Computed values

Sn_Ga defect near the interface between amorphous HfO2 and the amorphous InGa3Zn2O8 beneath it, 6.3 Å into the amorphous InGa3Zn2O8 from interface 1, at a site bonded to 5 O, Fermi level at the VBM of amorphous InGa3Zn2O8, against grey Sn and α-Ga / HSE (remark: one site in one model; a hybrid's energy for a metal is a doubtful reference; not checked against measurements) / defect formation energy in charge state +1 -1.36 eV
hydrogen interstitial (H_i) in amorphous In-W oxide with In:W = 5:1, site mean, E_F set to the CBM, μ = ½E(H2) / HSE06 (relaxed in HSE06) (remark: a learned potential made the glass; not checked against measurements; single trapped electrons weren't searched, and may be lower in hybrids) / formation energy in charge state +1 -0.55 eV / formation energy in charge state -1 0.10 eV / E_f (q = -1, hydride only at q = -1) 0.89 eV
Al(EtCp)Cl adsorbed on Al-terminated NiAl(100) / rev-vdW-DF2 (remark: this method missed its lab check; an adsorbate's ring lies on the surface, and has nearly left its metal; some starts fell apart, so it may be short-lived) / formation energy relative to Al(s), CH4(g), HCl(g) and H2(g) 3.29 eV
near-interface V_Ge in a SiO2/Si0.5Ge0.5(001) stack (Si0.5Ge0.5 strained to the Si lattice), 9.1 Å into Si0.5Ge0.5 from interface 2, 2 Ge/2 Si-bonded site, E_F at VBM(Si0.5Ge0.5), Ge reservoir / HSE (remark: one site in one model; a nearby site is lower; a lower state of another sort isn't counted; not converged with the cell's size; not checked against measurements) / defect formation energy in charge state -2 4.10 eV
O_i point defect near the interface of a-Al2O3 on a-In3GaZn2O8, 2.3 Å into the amorphous Al2O3 from interface 1, bonded to 2 O at charge +2, bonded to 1 Al + 1 In + 1 Zn at charge -2, Fermi level at the VBM of amorphous In3GaZn2O8, against O2 molecules / r²SCAN (remark: one site in one model; the defect moves or rebonds away from this site; not checked against measurements) / defect formation energy in charge state 0 1.35 eV
interstitial O near the interface of amorphous HfO2 on amorphous InGaZn4O7, 1.6 Å into the amorphous HfO2 from interface 2, bonded to 1 O at charge +2, bonded to 1 Hf + 1 In + 2 Zn at charge -2, Fermi level at the VBM of amorphous InGaZn4O7, against O2 molecules / r²SCAN (remark: one site in one model; its depth differs with its charge; not checked against measurements) / defect formation energy in charge state +1 -0.23 eV
chlorine-on-oxygen substitutional defect in amorphous indium-gallium-zinc oxide (In:Ga:Zn molar ratio of 5:1:6), O site with nearest neighbors before doping at 1.94, 1.97, 2.03 Å (Zn) and 2.10 Å (In), E_C − E_F = 0, energies referred to ½Cl2 and ½O2 / r²SCAN (remark: a learned potential made the glass; not checked against measurements; one site in one model; includes a lasting rearrangement of the glass) / formation energy in charge state +1 0.86 eV
O interstitial near the Al2SiO5/GaN(0001) interface, 3.1 Å into the amorphous Al2SiO5 from interface 2, the N face, (000-1), of GaN against Al2SiO5, bonded to 1 Al + 1 O at charge +1, bonded to 1 Al + 1 Si at charge -2, Fermi level at the VBM of GaN, against O2 molecules / HSE (remark: one site in one model; includes a wider rearrangement of the stack; the defect moves or rebonds away from this site; not checked against measurements) / defect formation energy in charge state -2 4.63 eV
Pt(CH3)3Cp adsorbed on Si-terminated PtSi(011) (axes b < a < c) precovered with 3.8 CH3 per nm², 1.58 nm² cell / optB88-vdW//rev-vdW-DF2 (remark: the same calculation in rev-vdW-DF2 missed its lab check on clean surfaces) / formation energy (against Pt(CH3)3Cp(g)) -1.78 eV
O vacancy capturing one H in amorphous In-Al-O (In:Al = 2:1), average over sites, Fermi energy at the conduction band bottom, with respect to ½O2 and ½H2 / HSE (remark: a learned potential made the glass; not checked against measurements) / formation energy in charge state +1 3.14 eV
Al(CH3CH(CH2)CH3)2 adsorbed on Al/Cu-terminated η2-CuAl(001) (axes b < c < a) / optB88-vdW//rev-vdW-DF2 (remark: the same calculation in rev-vdW-DF2 missed its lab check) / formation energy with Al(s), CH4(g) and H2(g) as reference states 3.78 eV
H_i point defect near the interface of a-La2O3 on a-HfO2, 0.1 Å from interface 1 in a-La2O3, bonded to 1 O for q = +1 and to 1 Hf + 2 La for q = -1, E_F at the VBM of a-La2O3, relative to H2 molecules / HISS (remark: one site in one model; not checked against measurements) / defect formation energy in charge state +1 -3.49 eV / defect formation energy in charge state -1 3.69 eV